| Compound | Symmetry | Method | Result |
|---|---|---|---|
| RaBaBr4 | P4/mmm, No. 123 | hybrid DFT (HSE06) | calculated minimum vertical gap between the valence and conduction bands 5.62 eV |
| ZnSnF6 | R-3 | DFT (r2SCAN) | calculated electronic band gap 4.65 eV |